When an O atom (bonded to 2 H, and to Si of the surface) of intact adsorbed H2O on bare Si$_{0.5}$Ge$_{0.5}$(100) in the p(2×2) buckled-dimer reconstruction (adsorbed at a surface density of 0.82 × 10¹⁴ per cm²) is calculated with r2SCAN on r2SCAN+rVV10 geometries (remark: one random arrangement of the alloy), the ground-state q$_{Bader}$(O) is -1.37 e, the Bader charge on O in the core-hole state, including the charge of the hole is -0.93 e and the Bader electrons gained by the adsorbate upon core-hole creation (overestimates the charge transfer) is 0.38.